When thermal ALD of NiSi on Ni/Si-terminated NiSi(010) (axes b < a < c) from Ni(EtCp)2, then SiH3Cl (doses: 10 Pa for 2 s then 100 Pa for 10 s, with 5 s purges) is calculated with a mean-field microkinetic model on optB88-vdW//rev-vdW-DF2 (worse than guessing on published processes) (remark: this model missed its lab check; growth from the precursor alone may be false; the model has no sink for the precursor's carbon, so any that stays limits growth; no growth of NiSi; that may be false, as this functional puts deposition too far uphill), the net growth per cycle (GPC) of Ni at 100 °C is 0.037 atoms/nm² and the net growth per cycle (GPC) of Si at 100 °C is 0.074 atoms/nm². We ran a mean-field microkinetic model on rev-vdW-DF2 (worse than guessing on published processes) on thermal ALD of nickel on Ni(111) from (η3-allyl)(η5-cyclopentadienyl)nickel, then O2, then NH3 (doses: 10 Pa for 2 s then 100 Pa for 10 s then 100 Pa for 10 s, with 5 s purges) (remark: this model missed its lab check; may miss an oxide, with no Hubbard U; the model has no sink for the precursor's carbon, so any that stays limits growth; saturation is unsure, as dense layers rebuild the surface; no growth of Ni, with solid C favoured; that may be false, as this functional puts deposition too far uphill) and found that its net growth per cycle (GPC) of Ni at 100 °C is 0.00 atoms/nm².